Q: What does r²SCAN+U give for BaCuFeF6 (P21/c)?
A: The mean atomic volume is 14.3 Å3/atom.

Q: What does r2SCAN give for In₄C₃ (I4̄3d)?
A: The calculated direct band gap is 0.21 eV.

Q: What does r2SCAN give for TaFe₂B₄ (Immm)?
A: The mass density is 9.23 g/cm^3, the crystal binding energy relative to isolated atoms is 6.45 eV/atom and the N(EF) is 0.307 per eV per atom.

Q: What does r²SCAN+U give for Al2RuO5 (C2/c)?
A: The mass density is 5.12 g/cm^3 and the formation energy ΔEcp relative to the most competing phases is 48 meV/atom.

Task: estimate the r2SCAN result for La₂Cr₂B₃ (C2/m).
Answer: mean atomic volume 17.7 Å3/atom

Q: What does r²SCAN+DMFT at 600 K with a fixed double counting, paramagnetic give for Ti₂In₂N (R3̄m)?
A: The energy gap from paramagnetic DMFT is 0.0 eV, the DMFT mass enhancement is 1.17, the Sommerfeld coefficient γ per formula unit from DMFT is 7.6 mJ/(mol K²), the maximum instantaneous local moment along a single axis (DMFT) is 1.54 μB and the largest screened local moment along one axis from paramagnetic DMFT is 0.11 μB.

Q: What does r2SCAN give for MgMn₂N₂ (P4₂/nmc)?
A: The mass density is 4.42 g/cm^3, the formation energy ΔEcp relative to the most competing phases is 135 meV/atom and the crystal binding energy relative to isolated atoms is 4.12 eV/atom.

Task: estimate the r²SCAN+rVV10 result for LaYSiS₅ (P2₁/c).
Answer: mean atomic volume 22.1 Å3/atom

Task: estimate the r²SCAN+U result for NiBF₆ (P1̄).
Answer: net magnetization 0.00 μB/atom

Task: estimate the r2SCAN result for Ti2TaN2 (I4/mmm).
Answer: net magnetization 0.00 μB/atom

Q: What does r2SCAN give for Re₃Ge (Pm3̄n)?
A: The mass density is 17.88 g/cm^3, the crystal binding energy relative to isolated atoms is 6.11 eV/atom and the N(EF) is 0.955 per eV per atom.

Q: What does r2SCAN give for WFeSi (Pnma)?
A: The ΔEf is -0.17 eV/atom.

Task: estimate the r²SCAN+U result for CuCd₄O₅ (C2/m).
Answer: bulk modulus K 139 GPa

Q: What does r2SCAN give for MgHgZn₂S₄ (103) (I4̄)?
A: The specific surface energy is 0.65 J/m2.

Q: What does r²SCAN+rVV10 give for Zr₃MoN₅ (P1̄)?
A: The net magnetization is 0.00 μB/atom.

Q: What does r2SCAN give for BaMgO2 (C2/c) (no spin)?
A: The mass density is 4.85 g/cm^3 and the crystal binding energy relative to isolated atoms is 5.08 eV/atom.

Q: What does r2SCAN give for BiSbS (P3m1)?
A: The mass density is 6.73 g/cm^3, the formation energy ΔEcp relative to the most competing phases is 27 meV/atom, the crystal binding energy relative to isolated atoms is 2.81 eV/atom and the N(EF) is 0.05 per eV per atom.

Task: estimate the r²SCAN+rVV10 result for ZrTaV₂Se₆ (P3).
Answer: mass density 6.72 g/cm^3, crystal binding energy relative to isolated atoms 5.17 eV/atom and N(EF) 0.411 per eV per atom

Task: estimate the r2SCAN result for Be₂GeON₂ (I4̄m2).
Answer: net magnetization 0.00 μB/atom

Q: What does r2SCAN give for Cu₂MoO₃ (P2₁/m)?
A: The mass density is 5.88 g/cm^3, the formation energy ΔEcp relative to the most competing phases is 57 meV/atom, the crystal binding energy relative to isolated atoms is 4.99 eV/atom and the N(EF) is 0.12 per eV per atom.

Task: estimate the r2SCAN result for Zr₂GeO₂ (P3̄m1).
Answer: net magnetization 0.00 μB/atom

Q: What does HSE06 give for BaSrCa₂Re₄O₁₂ (P4₂mc)?
A: The largest atom-resolved magnetic moment is 1.31 μB, the μ_0M_s is 0.00 T and the ferromagnetic stabilization energy relative to the lowest competing magnetic order is -378 meV per magnetic atom.

Q: What does r²SCAN+rVV10 give for Ni₃GaP₃ (Cm)?
A: The net magnetization is 0.00 μB/atom.

Task: estimate the HSE06 result for LaCuO₃ (Pm3̄m).
Answer: net magnetization 0.00 μB/atom